When H in a subsurface interstitial site below the Si-terminated (10-11) face of MoSi2 in its hexagonal form (1.4 H atoms/nm², most stable site up to 2.15 Å deep) is calculated with BEEF-vdW on rescaled rev-vdW-DF2 geometries (remark: the same calculation in rev-vdW-DF2 missed its lab check on pure metals), the absorption energy of H relative to ½ H2(g) (negative = exothermic) is 0.80 eV and the relative energy vs. surface H is 1.14 eV.
When an interstitial B atom in the subsurface layers of the Al/Ru-terminated RuAl(110) slab (1.3 B atoms/nm², most stable site up to 2.15 Å deep) is calculated with rev-vdW-DF2 (remark: this method missed its lab check on pure metals), the formation energy of absorbed B from gas-phase BH3 with 3/2 H2(g) as by-product (negative means exothermic) is -0.85 eV and the relative energy vs. surface B is 0.47 eV.
When an interstitial B atom beneath the Ru(10-10) surface (1.4 B atoms/nm², most stable site 2.15 to 4.3 Å deep) is calculated with BEEF-vdW on rescaled rev-vdW-DF2 geometries (remark: the same calculation in rev-vdW-DF2 missed its lab check on pure metals), the formation energy of absorbed B from gas-phase BH3 with 3/2 H2(g) as by-product (negative means exothermic) is 0.00 eV and the relative energy vs. surface B is 1.10 eV.
When interstitial N in the subsurface region of the Al-terminated γ-TiAl (110) surface (indices of the four-atom cell, 1.5 N atoms/nm², most stable site up to 2.15 Å deep) is calculated with rev-vdW-DF2 (remark: this method missed its lab check on pure metals), the formation energy of absorbed N from gas-phase NH3 with 3/2 H2(g) as by-product (negative means exothermic) is -1.55 eV and the relative energy vs. surface N is -0.32 eV.
When an interstitial N atom in the subsurface layers of the Si/Ti-terminated TiSi(210) slab (axes b < c < a, 1.0 N atoms/nm², most stable site up to 2.15 Å deep) is calculated with RPBE on rescaled rev-vdW-DF2 geometries (remark: the same calculation in rev-vdW-DF2 missed its lab check on pure metals), the formation energy of absorbed N from gas-phase NH3 with 3/2 H2(g) as by-product (negative means exothermic) is 0.73 eV and the relative energy vs. surface N is 0.71 eV.
When S at a subsurface interstitial site of Sc-terminated ScSi(010) (axes c < a < b, 1.7 S atoms/nm², most stable site 2.15 to 4.3 Å deep) is calculated with BEEF-vdW on rescaled rev-vdW-DF2 geometries (remark: the same calculation in rev-vdW-DF2 missed its lab check on pure metals; metastable, as a structure with a displaced host atom lies over 1 eV lower), the absorption energy (S referenced to gas-phase H2S − H2, negative = exothermic) is 0.67 eV and the relative energy vs. surface S is 2.82 eV.
When an interstitial H atom beneath the Ir(111) surface (1.7 H atoms/nm², most stable site 2.15 to 4.3 Å deep) is calculated with rev-vdW-DF2, the absorption energy of H relative to ½ H2(g) (negative = exothermic) is 1.04 eV.
When S at a subsurface interstitial site of Si-terminated TaSi2(10-12) (1.0 S atoms/nm², most stable site up to 2.15 Å deep) is calculated with r2SCAN+rVV10 on rescaled rev-vdW-DF2 geometries (remark: the same calculation in rev-vdW-DF2 missed its lab check on pure metals; a host atom moved far off its site; metastable, as a structure with a displaced host atom lies over 1 eV lower), the absorption energy (S referenced to gas-phase H2S − H2, negative = exothermic) is 3.57 eV and the relative energy vs. surface S is 5.78 eV.